Q: What does LAK on r2SCAN geometries give for an O atom (bonded to 1 In, 1 Ga and 1 Zn; to 1 In, 1 Ga and 2 Zn without the defect; 1.90 Å from the defect) at an O vacancy (charge +2; the missing O was bonded to 1 In, 2 Ga and 1 Zn; nearest metals In at 2.4 Å, Ga at 2.5 Å, Zn at 2.5 Å, Ga at 2.7 Å and Ga at 3.3 Å) in low-density a-InGaZnO4 (ρ = 5.53 g/cm³) (remark: such values missed their lab check; a learned potential made the glass)?
A: The quadrupole coupling C_Q of ¹⁷O is 4.26 MHz.